First-principles data

| crystal | functional | main component Vzz of the EFG tensor at Tm [×10²¹ V/m²] | main component Vzz of the EFG tensor at Al [×10²¹ V/m²] | asymmetry parameter of the electric field gradient at Al | magnitude of CQ(Al) [MHz] | highest ν_NQR(Al) [MHz] |
|---|---|---|---|---|---|---|
| L12 TmAl₃ | r2SCAN meta-GGA | 0.00 | 2.08 | 0.00 | 7.37 | 2.21 |